{"compound": "Ag6GaAl5", "space_group": "#12", "method": "DFT-r2SCAN", "n(Ag 4d) per atom summed over filled states": 9.8, "occupied Ag 4d band centre relative to EF [eV]": -5.68, "n(Ga 4s) per atom summed over filled states": 1.3, "occupied Ga 4s band centre relative to EF [eV]": -6.22, "n(Ga 4p) per atom summed over filled states": 2.4, "occupied Ga 4p band centre relative to EF [eV]": -3.95}
{"compound": "CuMnSn2Se5", "space_group": "#36", "method": "DFT-r2SCAN", "mean atoms-in-molecules (AIM) charge on Cu [e]": 0.47, "mean atoms-in-molecules (AIM) charge on Mn [e]": 1.16, "mean atoms-in-molecules (AIM) charge on Sn [e]": 1.02, "mean atoms-in-molecules (AIM) charge on Se [e]": -0.73}
{"compound": "K2Sb2Se3S", "space_group": "#1", "method": "r2SCAN+rVV10", "formation energy from the elements [eV per atom]": -0.8}
{"compound": "Pt3In2Si", "space_group": "#63", "method": "DFT-r2SCAN", "ratio of absorption cross-section to particle volume for a small sphere suspended in water at wavelengths of 400 to 700 nm [μm²/μm³]": 16, "ratio of absorption cross-section to particle volume for a small sphere suspended in water at wavelengths of 700 to 1350 nm [μm²/μm³]": 6.6}
{"compound": "C15H13BrO5S", "space_group": "#2", "method": "r2SCAN+rVV10", "distance between the nearest carbon and hydrogen atoms [Å]": 1.08, "distance between the nearest carbon and oxygen atoms [Å]": 1.22, "shortest C–C distance [Å]": 1.38, "distance between the nearest oxygen and sulfur atoms [Å]": 1.43, "distance between the nearest carbon and bromine atoms [Å]": 1.89}
{"compound": "Sc4Ga3Ge", "space_group": "#25", "method": "DFT-r2SCAN", "formation energy from the elements [eV per atom]": -0.8}
{"compound": "Sc4InGeN2", "space_group": "#187", "method": "DFT-r2SCAN", "CIELAB lightness": 77, "CIE a*": 1, "CIE b*": 7, "metric chroma C*ab": 7}
{"compound": "CoRh3", "space_group": "#194", "method": "DFT-r2SCAN", "density of states at the Fermi level [per eV per atom]": 0.78}
{"compound": "FeRhTeO6", "space_group": "#102", "method": "r2SCAN+U", "mean atoms-in-molecules (AIM) charge on Fe [e]": 1.99, "mean atoms-in-molecules (AIM) charge on Rh [e]": 1.50, "mean atoms-in-molecules (AIM) charge on Te [e]": 3.38, "mean atoms-in-molecules (AIM) charge on O [e]": -1.15}
{"compound": "K2CrTe3O12", "space_group": "#12", "method": "DFT-r2SCAN", "size of the spin moment per chromium atom with spin-orbit interaction included [μ_B]": 1.63}
{"compound": "Sr3Mg2As4", "space_group": "C2/m", "method": "r2SCAN+rVV10", "calculated energy gap [eV]": 0.0}
{"compound": "La2S3", "space_group": "#11", "method": "r2SCAN+rVV10", "ΔE(VB1–VB2) [eV]": 0.32}